Computed values

alpha-O$_{2}$Te (P4$_{1}$2$_{1}$2, No. 92), Sb-on-Te substitution by HSE06 (remark: the host's gap may be too narrow; not checked against measurements) => (+1/-1) transition level above the valence band 1.15 eV, (+1/-1) transition level below the conduction band 3.06 eV
YAG (Al$_{5}$O$_{12}$Y$_{3}$), B-on-Y substitution by HSE06 (remark: the host's gap may be too narrow) => (+1/0) donor level above the valence band 1.05 eV, (+1/0) donor level below the conduction band 5.24 eV
hafnium zirconium oxide HfZrO$_{4}$ (P$\bar{1}$, No. 2), As-on-Zr substitution, ordered phase of the alloy by G₀W₀@r2SCAN + r2SCAN relaxation energies (remark: the host's gap may be too narrow; not converged with the cell's size; not checked against measurements) => (+1/-1) transition level above the valence band 2.31 eV
β-Si3N4 (P63/m), B on Si's site next to a vacancy of N, in its lowest form at each charge by HSE06 (remark: not checked against measurements) => (+2/0) transition level above the valence band 1.14 eV, pressure coefficient of ε(+2/0) − E$_{V}$ -26 meV/GPa, d[E$_{C}$ − ε(+2/0)]/dP 40 meV/GPa
Sn-site In in free-standing 1T-SnS$_{2}$ single layer by HSE06 (remark: one charge is never the lowest in HSE06 (negative U); such values missed their lab check) => (+1/0) donor level above the valence band 1.27 eV, (+1/0) donor level below the conduction band 1.26 eV, defect level ε(+1/0) with respect to the vacuum level -6.18 eV, (0/-1) acceptor level above the valence band 0.62 eV, (0/-1) acceptor level below the conduction band 1.90 eV, defect level ε(0/-1) with respect to the vacuum level -6.82 eV
rutile O$_{2}$Sn (P4$_{2}$/mnm, No. 136), N-on-O substitution by G₀W₀@r2SCAN + r2SCAN relaxation energies (remark: the host's gap may be too narrow; the carriers probably lie mostly on the host's atoms; not converged with the cell's size; not checked against measurements) => (0/-1) acceptor level above the valence band 2.88 eV
molybdenite (MoS$_{2}$) (P6$_{3}$/mmc, No. 194), P-on-Mo substitution by HSE06 (remark: a less sure level; this method missed its lab check) => (0/-1) acceptor level above the valence band 0.30 eV, (0/-1) acceptor level below the conduction band 1.15 eV
zinc substituting for germanium in a free-standing black-phosphorus-like puckered GeS monolayer by dielectric-dependent range-separated hybrid r2SCAN (remark: the defect holds the carrier little better than the perfect sheet does; a charge is only barely stable; such values missed their lab check) => (0/-1) acceptor level above the valence band 3.13 eV, (0/-1) acceptor level below the conduction band 0.33 eV, defect level ε(0/-1) with respect to the vacuum level -3.02 eV
ferroelectric LiNbO$_{3}$ (R3c, No. 161), Ga-on-Nb substitution by r2SCAN with HSE06 band edges (remark: a charge may not be stable; the carriers may be the host's own; the host's gap is unsure; the carriers probably lie mostly on the host's atoms) => (+4/+3) transition level above the valence band 0.45 eV, (+4/+3) transition level below the conduction band 4.58 eV
anatase TiO2 (I41/amd), Sb on Ti's site by DD-RSH-CAM (remark: not converged with the cell's size; a charge may not be stable; this method missed its lab check) => (+1/-1) transition level above the valence band 4.64 eV, (+1/-1) transition level below the conduction band 0.02 eV
corundum (Al$_{2}$O$_{3}$), Sb-on-Al substitution, μ$_{tot}$(q = -3) = 1 μB, μ$_{tot}$(q = -4) = 0 μB, q = -3 in a metastable atomic configuration by r2SCAN (remark: one charge is never the lowest (negative U); an unsure charge correction; this method missed its lab check) => (-3/-4) transition level above the valence band 6.53 eV, (-3/-4) transition level below the conduction band 0.62 eV
aluminum nitride AlN, vacancy–H defect pair ($\mathrm{V_{N}}$–$\mathrm{H_{i}}$), most favourable atomic arrangement for each defect charge by DD-r2SCAN (remark: not checked against measurements) => (-1/-2) double acceptor level above the valence band 5.86 eV, pressure coefficient of ε(-1/-2) − E$_{V}$ 12 meV/GPa, d[E$_{C}$ − ε(-1/-2)]/dP 32 meV/GPa
BN (F-43m), vacancy of B next to a vacancy of N, in its lowest form at each charge by HSE06 (remark: not checked against measurements) => (-1/-2) double acceptor level above the valence band 2.87 eV, pressure coefficient of ε(-1/-2) − E$_{V}$ 5 meV/GPa, d[E$_{C}$ − ε(-1/-2)]/dP -2 meV/GPa
α-quartz O$_{2}$Si, Pt interstitial, total magnetic moment 1 μB for q = +1 and 0 μB for q = 0 by HSE06 => (+1/0) donor level above the valence band 3.61 eV, (+1/0) donor level below the conduction band 4.21 eV
zinc tin oxide Zn$_{2}$SnO$_{4}$ (P4$_{1}$22, No. 91), Bi-on-Zn substitution, at the 4c position, 4 × O at ⟨d⟩ = 1.99 Å by r2SCAN with HSE06 band edges (remark: spin-orbit coupling matters here, and is left out; the host's gap may be too narrow) => (+2/+1) double donor level above the valence band 0.82 eV, (+2/+1) double donor level below the conduction band 2.45 eV
cubic In$_{2}$O$_{3}$, Au interstitial by G₀W₀@r2SCAN + r2SCAN relaxation energies (remark: a lower state may be missing; spin-orbit coupling matters here, and is left out; less sure for a partly filled d or f shell; the host's gap may be too narrow; not converged with the cell's size; not checked against measurements) => (+2/+1) double donor level above the valence band 0.83 eV